(10-10) hcp Al surface (space group No. 194), 7.4 Å film by revPBE+D3(BJ) => γ_surf 1.45 J m⁻²; vs measured: Al (fcc, Fm-3m): mean surface energy = 1.1 J/m²
(001) rock-salt MgSe surface, 10.9 Å film by PET-MAD-S 1.6 (machine-learned potential) => γ_surf 0.41 J m⁻²
(11-20) ordered Ga0.2Al0.8Sb surface (space group No. 160), 6.5 Å film by r2SCAN => γ_surf 0.66 J m⁻²
(010) beta-AgAlO2 surface, 10.3 Å film by LAK (remark: doubtful: it includes the strain energy of another functional's geometry) => γ_surf 1.62 J m⁻²
(111) PdTe2 surface (space group No. 205), 11.4 Å film by PBE (remark: doubtful: it includes the strain energy of another functional's geometry) => γ_surf 0.43 J m⁻²
(110) NiCuO4 surface (space group No. 74), 6.0 Å film by CHGNet 0.3.0 (machine-learned potential) => γ_surf 0.52 J m⁻²
(110) TiRuO4 surface (space group No. 109), 9.3 Å film by PBE (remark: doubtful: it includes the strain energy of another functional's geometry) => γ_surf 1.10 J m⁻²
ecandrewsite (ZnTiO3), (0001) slab, 13.8 Å film by PET-OMat-S (machine-learned potential) => γ_surf 0.51 J m⁻²
(100) InCu3O2 surface (space group No. 3), 9.1 Å film by LDA (remark: doubtful: it includes the strain energy of another functional's geometry) => γ_surf 0.57 J m⁻²
PtNiSi2 (space group Pmn21), (100) surface, 7.0 Å film by SevenNet-0 (machine-learned potential) => γ_surf 1.04 J m⁻²
(100) ScTaAl2 surface (space group No. 31), 7.6 Å film by PBE => γ_surf 1.48 J m⁻²
(010) Pd7Ga3 surface (space group No. 12), 6.2 Å film by MACE-MPA-0 (machine-learned potential) => γ_surf 1.39 J m⁻²
NbSi2C3 (space group P3m1), (11-20) surface, 9.4 Å film by MACE-MPA-0 (machine-learned potential) => γ_surf 1.99 J m⁻²
(001) AgCuSn surface (space group No. 139), 19.9 Å film by r2SCAN (remark: doubtful: it includes the strain energy of another functional's geometry) => γ_surf 0.77 J m⁻²
(10-10) 4H-Ag surface (space group No. 194), 4.9 Å film by SCC-DFTB (tight binding) (remark: doubtful) => γ_surf 1.02 J m⁻²; vs measured: Ag (Fm-3m): mean surface energy = 1.14 J/m² (crystal-vapor)
PbBi (space group Fm-3m), (001) surface, 16.0 Å film by PET-OMAD-S (machine-learned potential) => γ_surf 0.28 J m⁻²